When Bi on the vanadium site in MgVO3 (No. 63) (1 out of 8) is calculated with DFT (r2SCAN), the substitution energy E_sub is 5.21 eV.